Simulation summary

the reaction Mo(NH)(CO)4* → Mo(CO)4* + NH* on Mo/N-terminated β-Mo2N(001)
functional: harmonic transition-state theory on RPBE//rev-vdW-DF2
200 °C forward rate constant, log10(k/s⁻¹): 6.8
300 °C forward rate constant, log10(k/s⁻¹): 8.0
400 °C forward rate constant, log10(k/s⁻¹): 8.8

Br loss from TiBr3* to give TiBr2* and Br* on the Si-terminated (210) facet of TiSi (axis convention b < c < a)
functional: harmonic transition-state theory on optB88-vdW//rev-vdW-DF2
remark: the same calculation in rev-vdW-DF2 missed its lab check on barriers
200 °C forward rate constant, log10(k/s⁻¹): 7.3
300 °C forward rate constant, log10(k/s⁻¹): 8.2
400 °C forward rate constant, log10(k/s⁻¹): 8.9
log10(k_rev/s⁻¹) at 300 °C, per site at unit coverages: 11.7

reaction SiF* + H* → HF* + Si* on Si-terminated C54-TiSi2(111)
functional: harmonic transition-state theory on r²SCAN+rVV10//rev-vdW-DF2
remark: the same calculation in rev-vdW-DF2 missed its lab check on barriers; a lower path, on which other bonds change too, may exist
log10 of the forward rate coefficient in s⁻¹ per surface site at 200 °C, for unit coverages of the reactants: -6.6
log10 of the forward rate coefficient in s⁻¹ per surface site at 300 °C, for unit coverages of the reactants: -3.1
log10 of the forward rate coefficient in s⁻¹ per surface site at 400 °C, for unit coverages of the reactants: -0.7

the reaction Co(iPr-dad)2* → Co(CH3CH(CH3)NCHCHNC(CH3)CH3)(iPr-dad)* + H* on Al/Co-terminated CoAl(110), iPr-dad: 1,4-diisopropyl-1,4-diazabutadiene
functional: harmonic transition-state theory on r²SCAN+rVV10//rev-vdW-DF2
remark: the same calculation in rev-vdW-DF2 missed its lab check on barriers; the energy of spin polarization is rev-vdW-DF2's; the program warned about an electronic state; the slab's lower magnetic state isn't used
200 °C forward rate constant, log10(k/s⁻¹): 12.5
300 °C forward rate constant, log10(k/s⁻¹): 12.6
400 °C forward rate constant, log10(k/s⁻¹): 12.7

reaction Al(Me-amd)* → Al* + Me-amd* on Al-terminated θ-CuAl2(001) precovered with 10.9 Al per nm², 1.46 nm² cell, Me-amd: N,N'-dimethylacetamidinate
functional: harmonic transition-state theory on r²SCAN+rVV10//rev-vdW-DF2
remark: the same calculation in rev-vdW-DF2 missed its lab check on clean surfaces' barriers; the surface itself rearranges; the saddle has no imaginary mode on a rigid slab
200 °C forward rate constant, log10(k/s⁻¹): 6.7
300 °C forward rate constant, log10(k/s⁻¹): 7.8
400 °C forward rate constant, log10(k/s⁻¹): 8.6

dissociation of adsorbed CH3N(C)CH2CNCH3 into adsorbed CH3N(C)CH2CNCH2 and H on Ni(111)
functional: harmonic transition-state theory on optB88-vdW//rev-vdW-DF2
remark: the same calculation in rev-vdW-DF2 missed its lab check on barriers
200 °C forward rate constant, log10(k/s⁻¹): 1.1
300 °C forward rate constant, log10(k/s⁻¹): 3.2
400 °C forward rate constant, log10(k/s⁻¹): 4.6
log10(k_rev/s⁻¹) at 300 °C, per site at unit coverages: 6.7

the reaction CHCHC* → CHC* + CH* on Si-terminated TaSi2(10-12)
functional: harmonic transition-state theory on r²SCAN+rVV10//rev-vdW-DF2
remark: the same calculation in rev-vdW-DF2 missed its lab check on barriers; the surface itself rearranges; a much lower path may exist
200 °C forward rate constant, log10(k/s⁻¹): -7.1
300 °C forward rate constant, log10(k/s⁻¹): -3.5
400 °C forward rate constant, log10(k/s⁻¹): -1.0

the reaction RhCp(CO)2* → Rh(CO)2* + (Cp)* on Rh(111) precovered with 5.7 NH per nm², 1.57 nm² cell
functional: harmonic transition-state theory on r²SCAN+rVV10//rev-vdW-DF2
remark: the same calculation in rev-vdW-DF2 missed its lab check on clean surfaces' barriers; the barrier may be too high, as the path starts above the reactants' lowest state; DFT didn't follow the whole path; the slab's lower magnetic state isn't used; may be too fast, as any rise to the separated fragments isn't counted
200 °C forward rate constant, log10(k/s⁻¹): 2.7
300 °C forward rate constant, log10(k/s⁻¹): 4.4
400 °C forward rate constant, log10(k/s⁻¹): 5.7
log10 of the reactive sticking coefficient at 300 °C, neglecting site blocking by the layer: 0.0